Computed values

Formula; Symmetry; Case; Functional; Remark; Result
YbLa2O4I; P4/mmm, No. 123; +3% biaxial strain in the (001) plane, other dimensions held; HSE06 hybrid DFT; 4f levels left out; computed band gap 4.0 eV
IrSiP; Pmn2_1, No. 31; +1.5% biaxial strain in the (010) plane; mBEEF; -; volume 15 Å³ per atom